Calculated properties

At the r2SCAN with HSE06 band edges level, Fe on Nb's site in Sr2GaNbO6 (space group I4/m) (remark: further charges may be stable) shows a transition level above valence band (+1/0) of 0.81 eV, a transition level below conduction band (+1/0) of 4.15 eV, a transition level above valence band (-2/-3) of 4.42 eV and a transition level below conduction band (-2/-3) of 0.54 eV.

According to r2SCAN, the (110) surface of Mn$_3$GaN (space group Pm$\bar{3}$m, no. 221) (2 Mn termination above MnGaN and, on the other side, MnGaN termination above 2 Mn) has a mean surface energy of 1.53 J/m² and a mean tensile surface stress averaged over directions of 1.3 N/m.

According to r2SCAN, a self-trapped hole (STH) in Al$_3$O$_3$N (space group R$\bar{3}$m, no. 166) has a trapping energy of 0.80 eV, a level above valence band of 2.11 eV, a distortion energy of 1.31 eV and a hopping barrier of 0.48 eV.

At the HSE06 level, the (101) surface of scheelite-type HfSiO$_4$ (HfO termination above O, from the bulk band edges) shows an ionization energy of 7.38 eV.

According to HSE06, the (20$\bar{1}$) surface of Ba$_2$Bi$_2$O$_2$S$_3$ (space group C2/m, no. 12) (S termination above Bi, from the bulk band edges) has an ionization energy of 5.23 eV.

At the r2SCAN level, the (0001) surface of FeNi$_3$ (space group P6$_3$/mmc, no. 194) (FeNi$_3$ termination above FeNi$_3$) shows a work function of 5.08 eV.

According to r2SCAN, the (10$\bar{1}$0) surface of CaCu5-type NdPt$_5$ (NdPt termination above Pt) has a work function of 3.63 eV.

According to HSE06, a C-on-N substitution in ZnGa$_2$GeN$_4$ (space group I$\bar{4}$2m, no. 121) has a transition level above valence band (0/-1) of 1.22 eV and a transition level below conduction band (0/-1) of 1.77 eV.